First-principles data

am-InGaZnO4, O atom (bonded to 3 In and 1 Zn; 3.03 Å from the defect) at an O vacancy (charge +2; the missing O was bonded to 1 In, 1 Ga and 2 Zn; nearest metals Zn at 2.2 Å, Zn at 2.4 Å, In at 2.4 Å, Ga at 3.0 Å and In at 3.6 Å) by r²SCAN (remark: not checked against measurements; a learned potential made the glass; includes a lasting rearrangement of the glass; without the cell's charged background, about 0.2 eV higher per unit of positive charge; with the core hole its sign may differ) -> initial-state O 1s core-level binding energy shift relative to the O average in the defect-free film -0.37 eV, initial-state oxygen 1s core-electron binding energy minus that of the same atom without the defect 0.03 eV